Calculated properties

[ωB97M-V/SMD//B3LYP-D4] the first transition state in the aqueous cleavage of the Ga-N bond of Ga(NH2)2(NH3)-NHGa(NH2)2(NH3) (a cluster model of GaN) by H3PO4, 3 further explicit waters, etchant at 1 mol/L, a path on which the metal first binds the new group; at this point: Ga-O forms: bond order (Wiberg) of the Ga–N linkage to the departing fragment = 0.56, central Ga atomic charge (IAO) = 1.24 e, q_IAO(leaving N) = -0.92 e, WBI of the forming Ga–O bond = 0.11